DFT results

r2SCAN run on Au2Ag (Pnma) finished: a-axis lattice constant = 5.866 Å, length of lattice vector b = 4.047 Å, length of lattice vector c = 8.809 Å, ρ = 15.94 g/cc, average nearest-neighbor distance = 2.886 Å, shortest interatomic distance = 2.884 Å
PBEsol run on (101) tetragonal Sr2PdGa10 surface (I4/mmm, no. 139), thickness t = 4.3 Å finished: WF = 3.9 eV
HSE06 run on orthorhombic Ca2MgWN4 (Pmn2_1, no. 31) finished: formation energy per atom = -1.0 eV/atom
GW (G0W0 from r2SCAN) run on rhombohedral Sb2Se2Te (R3m, no. 160) finished: calculated widest band gap in the vicinity of the Fermi level = 0.606 eV, calculated electronic gap between occupied and empty levels = 0.606 eV